DFT-r2SCAN predicts that GaInN2 in No. 33 has a G of 80 GPa and a tensile modulus of 208 GPa.
r2SCAN+rVV10 predicts that Pa2PbO6 in No. 162 has a G of 36 GPa and a tensile modulus of 95 GPa.
DFT-r2SCAN gives Ga4As2O9 in No. 66 a G of 60 GPa and a tensile modulus of 157 GPa.
DFT-r2SCAN predicts that Rh2O3(II) has a G of 124 GPa and a tensile modulus of 320 GPa.
DFT-r2SCAN predicts that Li3TaO4 in I-43m has a G of 68 GPa and a tensile modulus of 169 GPa.
DFT-r2SCAN predicts that In2Cd4Mg13Te18 in No. 25 has a G of 13 GPa and a tensile modulus of 34 GPa.
DFT-r2SCAN gives Zr13Hf7In14N30 in No. 6 a G of 61 GPa and a tensile modulus of 156 GPa.
DFT-r2SCAN gives AlNiNd in No. 189 a G of 37 GPa and a tensile modulus of 98 GPa.
r2SCAN+U predicts that VLi3O4 in No. 215 has a G of 41 GPa and a tensile modulus of 104 GPa.
r2SCAN+rVV10 gives Zn4CuYSr3Na2Si5 in No. 160 a G of 39 GPa and a tensile modulus of 91 GPa.
DFT-r2SCAN predicts that BiSr2SbO6 in No. 14 has a G of 61 GPa and a tensile modulus of 159 GPa.
r2SCAN+rVV10 predicts that Cd5Mg2Sb2Te4 in No. 15 has a G of 14 GPa and a tensile modulus of 38 GPa.
DFT-r2SCAN gives GeO5Se in No. 15 a G of 49 GPa and a tensile modulus of 124 GPa.
r2SCAN+rVV10 predicts that Rh3NiNa2Si4 in No. 25 has a G of 37 GPa and a tensile modulus of 97 GPa.
DFT-r2SCAN gives NaCsSbClF6 in No. 36 a G of 15 GPa and a tensile modulus of 37 GPa.
DFT-r2SCAN gives CuTm6Sb2 in No. 189 a G of 38 GPa and a tensile modulus of 96 GPa.
DFT-r2SCAN gives Zn2Hg5TiMg8 in No. 25 a G of 25 GPa and a tensile modulus of 65 GPa.
r2SCAN+rVV10 gives Zr2CI2 in No. 164 a G of 34 GPa and a tensile modulus of 85 GPa.
r2SCAN+U gives SmNiO3 in Pnma a G of 82 GPa and a tensile modulus of 213 GPa.
DFT-r2SCAN gives GaNb5Ta3Ge7As8 in No. 6 a G of 99 GPa and a tensile modulus of 244 GPa.
DFT-r2SCAN gives Cu3Os5Er8 in No. 123 a G of 57 GPa and a tensile modulus of 147 GPa.
DFT-r2SCAN predicts that In2Pt2Ni4N in No. 123 has a G of 61 GPa and a tensile modulus of 165 GPa.
DFT-r2SCAN predicts that V5Ge3 in No. 140 has a G of 113 GPa and a tensile modulus of 268 GPa.
DFT-r2SCAN gives Cu3RhH in No. 74 a G of 60 GPa and a tensile modulus of 161 GPa.
DFT-r2SCAN gives Sc6K2Se3S6 in No. 162 a G of 31 GPa and a tensile modulus of 76 GPa.
DFT-r2SCAN predicts that HfTa2B2C2 in R-3m has a G of 228 GPa and a tensile modulus of 548 GPa.
DFT-r2SCAN gives AlTcGe in No. 63 a G of 146 GPa and a tensile modulus of 347 GPa.
DFT-r2SCAN predicts that WGeSi in No. 129 has a G of 149 GPa and a tensile modulus of 358 GPa.
r2SCAN+rVV10 gives Al2OTe2 in P-3m1 a G of 17 GPa and a tensile modulus of 42 GPa.
r2SCAN+rVV10 gives Cs2Te2 in No. 55 a G of 10 GPa and a tensile modulus of 25 GPa.
r2SCAN+rVV10 predicts that Zn3SrO4 in No. 36 has a G of 39 GPa and a tensile modulus of 107 GPa.
DFT-PBEsol predicts that PdThSiO in No. 129 has a G of 58 GPa and a tensile modulus of 153 GPa.